[r2SCAN+rVV10] Bi₅InHg₂ (311̄) surface [Cm] (remark: perhaps lowered by a distortion): surface energy γ = 0.44 J/m2
[r2SCAN] TiScGe (001) surface [I4/mmm] (remark: on (001), next to Sc): r2SCAN dissociative adsorption energy of CH₄ (adjacent fragments) = 0.59 eV
[r2SCAN+rVV10] BaAg3Te3 [P63/m]: B0 = 16 GPa
[r2SCAN] CdCu₂GeTe₃S (001) surface [Cm] (remark: may be polar): surface energy γ = 0.70 J/m2
[r2SCAN+rVV10] Cs₃GeTe₃ (001) surface [C2/c]: surface energy γ = 0.37 J/m2
[r2SCAN+rVV10] Ni₂Te₄I [C2/m]: B0 = 30 GPa
[r2SCAN+rVV10] Ti₂LiCl₆ [P3̄1m]: average volume per atom = 21.3 Å3/atom
[r2SCAN] AgIn(SeO4)2 [C2/m], (11-2) surface: surface energy γ = 0.49 J/m2
[RPA, on RPBE's structures] CrB-type YGe [Cmcm], (010) surface, sites: 1: O adsorption energy (RPA) = -1.81 eV
[r2SCAN] Al₂ZnZr [P4/mmm]: net magnetization = 0.00 Bohr magnetons per atom
[r2SCAN] Ca2TmCu6Ge6 [Fmmm], (133) surface: E_vac − EF = 4.13 eV
[the study of a defect (r2SCAN, against HSE06's band edges, with one trapped carrier's self-interaction removed)] BaTi4O9 [Pmmn], interstitial Na: formation energy of the defect with the Fermi level at mid-gap, under growth conditions that favour it = -0.63 eV, ΔEf of the interstitial (EF at mid-gap, μ of the pure element) = -2.01 eV